First-principles data

Q: What does DFT-r2SCAN give for the O(i) defect in corundum (aluminum(III) oxide) (q = -2, point group C2)?
A: The mean distance from O to 3 Al neighbours (for the defect's O, 80-site cell, one k-point) is 1.875 Å and the net spin moment is 0 μB.

Task: estimate the RPBE at r2SCAN's lattice result for the Si(Al)–O(As) pair in aluminium arsenide (q = +1, C3v).
Answer: mean distance from O to 3 Al neighbours (for the defect's O, 64-site cell, one k-point) 1.924 Å and mean distance from Si to 3 As neighbours (for the defect's Si, 64-site cell, one k-point) 2.381 Å